Calculated properties

a-In-Zn-O (cation ratio In:Zn = 1:5), O atom (bonded to 4 Zn; 3.14 Å from the defect) at an O vacancy (charge 0; the missing O was bonded to 2 In and 2 Zn; nearest metals Zn at 1.7 Å, In at 1.9 Å, In at 2.3 Å, Zn at 2.3 Å and Zn at 2.9 Å) by r2SCAN meta-GGA (remark: not checked against measurements; a learned potential made the glass; it may ionize in a larger cell; with the core hole its sign may differ) => initial-state oxygen 1s core-electron binding energy minus its mean value in the film without defects -0.34 eV, O 1s binding energy shift in the initial-state approximation, relative to the same atom without the defect 0.02 eV